Computed values

HSE06 ΔSCF on r²SCAN geometries gives an O atom (neighbours Zn at 1.88 Å (which has 4 O), Zn at 1.94 Å (3 O), In at 2.11 Å (5 O), Zn at 2.41 Å (5 O); 3.21 Å from the defect) at an O vacancy (charge 0; the missing O was bonded to 1 Ga and 3 Zn; nearest metals Zn at 1.5 Å, Zn at 1.6 Å, Zn at 1.9 Å, Ga at 2.6 Å and Zn at 3.1 Å) in amorphous indium gallium zinc oxide with an atomic ratio of In:Ga:Zn = 1:3:6 (remark: not checked against measurements; a learned potential made the glass; includes a lasting rearrangement of the glass) an O 1s BE shift vs. mean O BE of the defect-free film of -0.60 eV.
HSE06 ΔSCF gives an O atom (bonded to 2 Ga at 1.84 Å and 1 In at 2.34 Å; 1.7 Å from the defect's centre; 3.9 Å into the amorphous InGaZnO4 from the interface) at a Ga vacancy with added H (charge -2; 2.9 Å into the amorphous InGaZnO4 from the interface) in a stack of amorphous InGaZnO$_{4}$ with an amorphous SiO$_{2}$ overlayer (remark: atoms' shifts narrowly missed their lab check; one small model of the interface; includes a wider rearrangement of the stack) an O 1s binding energy shift relative to the average inside the defect-free amorphous InGaZnO$_{4}$ of -0.40 eV.
HSE06 ΔSCF on r²SCAN+rVV10 geometries predicts that an O atom (bonded to O and Si of the surface) of adsorbed atomic O on OH-terminated amorphous SiO$_{2}$ (4.1 OH nm⁻²) (surface coverage 0.69 nm⁻²) (remark: not checked against measurements; one small patch, and a learned potential made the glass; the surface is metastable, as it has a lower form; a bond of the surface opens; less sure, as electrons probably drifted into a level that the hole pulls down) has an O 1s core-level shift with respect to O bound to 2 H atoms in gaseous H$_{2}$O of -0.36 eV.
HSE06 ΔSCF on r²SCAN geometries gives the O atom (of those within 4 Å) whose 1s level changes most at an O vacancy holding one H (charge -1; with two electrons trapped on metals) in a-InGaO (In:Ga = 3:1) (remark: not checked against measurements; a learned potential made the glass; without the cell's charged background, about 0.2 eV higher per unit of positive charge; most sites may ionize in a larger cell; some sites include a lasting rearrangement of the glass; most sites are probably less stable than at charge +1) an O 1s XPS binding-energy shift from the element's mean in the defect-free film (9-site average) of -0.29 eV, a minimum ΔE$_{B}$(O 1s) over 9 sites, referenced to the mean for O in the defect-free film of -0.93 eV, an O 1s core-level binding energy shift relative to the O average in the defect-free film (maximum over 9 sites) of 0.47 eV, an O 1s core-level binding energy shift relative to the O average in the defect-free film, averaged over the 4 sites bonded to 2 In and 1 Ga of -0.10 eV and an avg. ΔBE(O 1s) (4 sites bonded to 3 In, vs. mean O BE of the defect-free film) of -0.57 eV.
LAK ΔSCF on r²SCAN geometries gives an O atom (neighbours Ga at 1.81 Å (which has 4 O), Ga at 1.90 Å (3 O), Ga at 2.04 Å (5 O); 2.89 Å from the defect) at an O vacancy (charge 0; the missing O was bonded to 1 In and 2 Ga; nearest metals Ga at 1.3 Å, Ga at 1.6 Å, In at 2.2 Å, In at 3.4 Å and Ga at 3.4 Å) in amorphous indium gallium zinc oxide with an atomic ratio of In:Ga:Zn = 1:4:1 (remark: not checked against measurements; a learned potential made the glass) an O 1s BE shift vs. mean O BE of the defect-free film of -0.05 eV.
r²SCAN ΔSCF on HSE06 geometries predicts that an O atom (bonded to 1 C at 1.41 Å and 1 Si at 1.61 Å with an angle of 115°; 0.7 Å into the amorphous SiO2 from the interface) in a stack of SiO2 on diamond(111) (remark: atoms' shifts narrowly missed their lab check; one small model of the interface) has a ΔBE(O 1s) vs. the amorphous SiO$_{2}$ interior mean of -1.44 eV.
HSE06 ΔSCF on r²SCAN+rVV10 geometries predicts that an O atom (bonded to H and C, and to Ge of the surface) of intact adsorbed MeOH on bare Ge(100), with buckled dimers (p(2×2)) (coverage 0.78 per nm²) (remark: not checked against measurements; less sure, as electrons probably drifted into a level that the hole pulls down) has an O 1s CLS (ref. O bonded to H and C in MeOH gas) of -0.16 eV.
LAK ΔSCF on r²SCAN geometries predicts that an O atom (of a hydroxyl; neighbours Ga at 1.96 Å (which has 4 O), Zn at 2.04 Å (5 O), In at 2.52 Å (6 O); H at 0.984 Å; 0.98 Å from the defect) at interstitial H (charge +1; as a hydroxyl; nearest metals Ga at 2.4 Å, Zn at 2.5 Å, In at 2.9 Å, Zn at 2.9 Å and Zn at 3.0 Å) in low-density a-InGaZnO$_{4}$ model with ρ = 5.24 g·cm⁻³ (remark: a learned potential made the glass; includes a lasting rearrangement of the glass; without the cell's charged background, about 0.2 eV higher per unit of positive charge) has an O 1s BE shift vs. mean O BE of the defect-free film of 1.92 eV.
LAK ΔSCF on r²SCAN geometries gives an O atom (of a hydroxyl; neighbours Ga at 1.95 Å (which has 4 O), Ga at 1.99 Å (5 O); H at 0.977 Å; 0.98 Å from the defect) at interstitial H (charge +1; as a hydroxyl; nearest metals Ga at 2.5 Å, Ga at 2.5 Å, Zn at 2.6 Å, Zn at 2.9 Å and Ga at 3.1 Å) in a-GaZnO (Ga:Zn = 5:1) (remark: a learned potential made the glass; without the cell's charged background, about 0.2 eV higher per unit of positive charge) an O 1s BE shift vs. mean O BE of the defect-free film of 1.85 eV.
PBEsol ΔSCF on r²SCAN+rVV10 geometries predicts that an O atom (in Cl2MoO2; bonded to Mo, and to Si of the surface) of reacted MoO2Cl2 (turned into Cl3MoO2 (with Cl from the slab, on Si)) on Si(100)-(2×1), with one Cl on each dimer atom (coverage 0.85 per nm²) (remark: not checked against measurements; other products may be lower; less sure, as electrons probably drifted into a level that the hole pulls down) has an O 1s binding energy minus that of O bonded to Mo in gaseous MoO$_{2}$Cl$_{2}$ of -1.86 eV.
HSE06 ΔSCF on r²SCAN geometries gives an O atom (neighbours Ga at 1.79 Å (which has 4 O), Zn at 1.91 Å (4 O), In at 2.16 Å (4 O); 3.14 Å from the defect) at an O vacancy holding one H (charge -1; as H on metal; the missing O was bonded to 1 In and 2 Ga; nearest metals Ga at 1.8 Å, Ga at 1.8 Å, In at 2.1 Å, Ga at 3.6 Å and Ga at 3.6 Å) in amorphous indium gallium zinc oxide with an atomic ratio of In:Ga:Zn = 2:3:1 (remark: not checked against measurements; a learned potential made the glass; it may ionize in a larger cell; metals trap two of the electrons, and in HSE06 such forms are almost never as stable as charge +1; without the cell's charged background, about 0.2 eV higher per unit of positive charge) an O 1s BE shift vs. mean O BE of the defect-free film of -0.66 eV.
r²SCAN ΔSCF on HSE06 geometries predicts that an O atom (bonded to 2 Si at 1.63 to 1.64 Å with an angle of 138°; 2.7 Å from the defect's centre; 3.7 Å into the amorphous SiO2 from the interface) at interstitial C (charge 0; 4.7 Å into the amorphous SiO2 from the interface) in a stack of SiO$_{2}$/4H-SiC(11$\bar{2}$0) (remark: atoms' shifts narrowly missed their lab check; one small model of the interface) has an O 1s binding energy shift relative to the average inside the defect-free amorphous SiO$_{2}$ of -0.05 eV.